Calculations on atomic Cl adsorbed on Ru/Si-terminated CsCl-type RuSi(110) precovered with 16.5 Ru per nm² (0.97 nm² cell) with RPBE//rev-vdW-DF2 (remark: the same calculation in rev-vdW-DF2 missed its lab check on clean surfaces; the surface itself rearranges; the program warned about an electronic state) yield a ΔE_ads (negative for stable adsorption) of -3.64 eV and an adsorption energy penalty vs. the clean surface (positive = weaker binding) of -1.12 eV.
Calculations on diffusion of the interstitial O along the Σ7 (321)[-111] symmetric tilt grain boundary in CsCl-type NiAl with RPBE (remark: not checked against measurements; some host atoms leave their sites in the lowest form) yield an energy barrier to migration along [-111] of 0.42 eV, an energy barrier to migration along [1-45] of 1.34 eV, a lowest activation energy for migration along the boundary minus that in the bulk of 0.33 eV and a migration barrier in the easiest direction minus the bulk's, plus the segregation energy of -1.01 eV.
Calculations on a Zn atom (with a share of the trapped electrons; neighbours O at 1.98, 2.05 and 2.15 Å; nearest metal Zn at 2.45 Å; 4.13 Å from the defect) at interstitial H (charge -1; as a hydroxyl; nearest metals Zn at 2.3 Å, Ga at 2.4 Å, Ga at 2.5 Å, Zn at 2.6 Å and Ga at 3.3 Å) in gallium zinc oxide (amorphous, 2 Ga per 1 Zn) with r2SCAN (remark: such values missed their lab check; a learned potential made the glass; it may ionize in a larger cell; metals trap two of the electrons) yield a zinc-67 quadrupolar coupling C_Q of 17.6 MHz and an electric-field-gradient (EFG) asymmetry η of 0.89.
Calculations on Sb migration by the interstitial mechanism in NbB2 (space group P6/mmm) with PBEsol on r2SCAN geometries (remark: not checked against measurements) yield a migration energy in the (001) plane of 2.02 eV, an upper bound on the migration barrier for three-dimensional diffusion of 4.21 eV, a solution energy at the highest saddle point, relative to bulk Sb of 15.84 eV, a true interstitial energy above the ground-state configuration on a host lattice site of 0.45 eV and a diffusion barrier between interstitial sites, excluding paths that rest on a host atom's site of 4.12 eV.